{"formula": "otherwise H-passivated Si(001)-2×1 surface with non-rebonded SB steps", "case": "reaction CH3* + H* → CH4(g) (recombinative desorption) at two neighbouring atoms of a step's edge (Si-CH3 and Si-H), periodic surface cell, 4.73 nm²", "xc": "RPBE//r2SCAN+rVV10", "remark": "r2SCAN+rVV10 missed its lab check on barriers; a spin crossing wasn't calculated; a state with two lone dangling bonds may have a lower, spin-polarized form; its electronic state is in doubt", "ΔE‡_rev (adsorbed products) [eV]": 1.34}